Calculated properties

When a sheet of NiO2 (+3% biaxial strain in its plane) is calculated with PBEsol (remark: without LO-TO splitting), the ω_max(Γ) is 630 cm-1.
We ran PBE on W₂Ni₃Co₃ (Amm2, orthorhombic) (constrained to the W₂Rh₃Co₃ lattice) and found that its net magnetic moment μ is 0.07 μB per atom.
We ran HSE06 on In5ScN6 (Cm) and found that its calculated electronic band gap is 1.47 eV.
We ran PBE on Ba2TiSnO6 (P4/mmm) (+3% biaxial strain in the (001) plane) and found that its unit cell dimension a is 4.243 Å, its lattice parameter c is 8.047 Å, its calculated density is 6.159 g cm⁻³, its avg. NN distance r_NN is 2.214 Å, its shortest Ba–X distance (X in the first shell) is 2.880 Å and its maximum first-shell bond length around barium is 3.000 Å.
We ran PBEsol on 4H-SiC and found that its unit cell dimension a is 3.078 Å, its lattice parameter c is 10.08 Å, its calculated density is 3.221 g cm⁻³, its avg. NN distance r_NN is 1.885 Å, its shortest C–X distance (X in the first shell) is 1.883 Å and its maximum first-shell bond length around carbon is 1.895 Å. In the lab, SiC (P63mc) shows a = 3.081, c = 10.085 Å (4H) and a density of 3.2 g/cm³ (4H).
We ran PBE on Sr₂AlTaO₆ (P4/mmm, tetragonal) (remark: doubtful: it includes the strain energy of another functional's geometry) and found that its ΔE_f is -3.02 eV atom⁻¹.
We ran PBEsol on cubic BaPbO₃ (Pm-3m, cubic) and found that its bulk modulus is 113 GPa.
When ordered Hg₀.₇₅Zn₀.₂₅S₀.₅Se₀.₅ (I4/mmm, tetragonal) is calculated with PBE, the ΔE_f is -0.09 eV atom⁻¹.
When ordered Nb₀.₅Ta₀.₅C (P4/mmm, tetragonal) is calculated with TPSS, the V/N is 11.3 Å^3/atom.
When Sc₃AlO₆ (R3, rhombohedral) is calculated with SevenNet-l3i5 (machine-learned potential) (remark: without LO-TO splitting), the ω_max(Γ) is 645 cm-1.
When Pb₆SeTe₅ (P2/m, monoclinic) (+4.5% shear, axes [100] and [001]) is calculated with GLLB-SC, the orientationally averaged effective hole mass (harmonic average) is 0.118 m_0.
When ordered Mg₀.₂₅Zn₀.₇₅S₀.₇₅Se₀.₂₅ (R3m, rhombohedral) ([1-100] axis strained uniaxially by +0.5%) is calculated with PBEsol, the orientationally averaged effective hole mass (harmonic average) is 0.391 m_0, the energy relative to the unstrained structure is 0.103 meV per atom and the uniaxial stress (tension positive) is 0.394 GPa.
When ordered Ca₀.₅Sr₀.₅ZrO₃ (Cmmm, orthorhombic) is calculated with PBEsol, the bulk modulus is 157 GPa.
When BiAuNiSn (P3m1, trigonal) is calculated with PET-OMat-S (machine-learned potential), the bulk modulus is 85 GPa.
We ran rev-vdW-DF2 on Hf₂TiS₆ (P-3m1, trigonal) (remark: doubtful: the gap is so narrow that the bands may be inverted) and found that its orientationally averaged effective hole mass (harmonic average) is 0.560 m_0.
When a 2D sheet of SnSO₄ (+0.5% in-plane biaxial strain) is calculated with PBE, the electron affinity χ is 3.51 eV.